According to GLLB-SC, ordered InSe0.5S0.5 in P-6m2, #187 (uniaxially strained by -1.5% along [11-20]) has a mean electron mass of 0.15 m_e. According to RPBE, CdZnIn4O8 in F-43m, #216 has a mean electron mass of 0.15 m_e. According to r2SCAN+D3(BJ), KScTi2O6 in Amm2, #38 has a mean electron mass of 2.96 m_e. At the DFT-LDA level, LaYSc2O6 in Cm, #8 shows a mean electron mass of 1.33 m_e. At the r2SCAN meta-GGA level, YScO3 in R-3c, #167 shows a mean electron mass of 0.73 m_e. According to DFT-LDA, Cu2ZnSiSe4 in I-42m, #121 has a mean electron mass of 0.07 m_e. According to DFT (PBEsol), cubic SnTiO3 (remark: doubtful) has a mean electron mass of 0.63 m_e. According to r2SCAN meta-GGA, In2VPO8 in Amm2 (+2.4% biaxial strain in the (001) plane) has a mean electron mass of 0.61 m_e.